{"formula": "ZnSe", "sg": "Cm", "case": "Cu substituting for Zn (site 3 of 6), 1 in 18", "xc": "hybrid DFT (HSE06)", "calculated width of the largest electronic gap close to E_F [eV]": 2.133, "calculated gap between the highest occupied and lowest unoccupied levels [eV]": 0.000, "experiment": "undoped ZnSe (F-43m): band gap = 2.7 eV (bulk)"}
{"formula": "palladium(IV) fluoride (PdF4)", "case": "(100) surface slab, about 12 Å thick, with Cl for the outermost F", "xc": "DFT (r2SCAN)", "E_vac − E_VBM [eV]": 8.3}
{"formula": "PdPt3Si8", "sg": "C2/m", "xc": "DFT-PBEsol", "remark": "doubtful: the k-mesh, or the interpolation on it, may be too coarse", "near-Fermi-level density of states (DOS, window half-width ≈ 0.4 eV) [states/eV per atom]": 0.323}
{"formula": "GaAl3Sb4", "sg": "P3m1", "case": "Si_Ga center, 1 in 4", "xc": "LAK", "remark": "doubtful: it includes the strain energy of another functional's geometry", "substitution energy E_sub [eV]": 1.7}